Hf3ZrW4Ag4 in I4mm by PBEsol (remark: doubtful: the reference from which the result counts may be unsound) => energy of mixing from HfWAg and ZrWAg in the P4/nmm structure -0.037 meV/atom